{"compound": "amorphous In2O3", "system": "O atom (bonded to 3 In; 2.81 Å from the defect) at interstitial H (charge -1; as H on metal; nearest metals In at 1.9 Å, In at 2.0 Å, In at 2.8 Å, In at 2.8 Å and In at 3.3 Å)", "method": "HSE06 on r²SCAN geometries", "remark": "such values missed their lab check; a learned potential made the glass; usually not the lowest form at this charge", "nuclear quadrupole coupling constant C_Q of ¹⁷O [MHz]": 3.70}
{"compound": "rutile SnO2", "space_group": "P42/mnm", "system": "Ga on Sn's site, charge 0, spin 1/2, about C2v symmetry, nucleus: Sn with 6 O at 2.05 to 2.09 Å, 4.84 Å from the atom with the most spin, mean of 4 alike", "method": "DD-PBE0 on HSE06 geometries", "spin-up minus spin-down electron count in the atom's Voronoi cell [electrons]": 0.000}
{"compound": "one Sn atom on a free-standing trigonal-prismatic (1H) NbS₂ monolayer missing one S atom from its upper face", "system": "TS for passing through the sheet", "method": "rev-vdW-DF2", "out-of-plane position relative to the sheet centre plane [Å]": -0.39, "QTAIM charge of Sn [e]": 0.41, "atomic moment of tin by Hirshfeld analysis [μB]": 0.00, "spin moment of the whole cell (N↑ − N↓) [μB]": 0, "nearest-neighbor Sn–S distance [Å]": 2.36, "nearest-neighbor Sn–Nb distance [Å]": 2.62}
{"compound": "4-layer stack of InSe in AbbA CaaC AccA CaaC stacking", "system": "site letters run upward through the stack, cations lowercase and anions uppercase", "method": "optB86b-vdW", "remark": "not checked against measurements", "fixed lattice constant (a = a_monolayer) [Å]": 4.022, "Eb per interface [meV Å⁻²]": 18.61, "electrostatic potential offset between vacuum plateaus (top minus bottom) [mV]": 5.8, "out-of-plane 2D polarization (positive upward) [pC/m]": 0.051}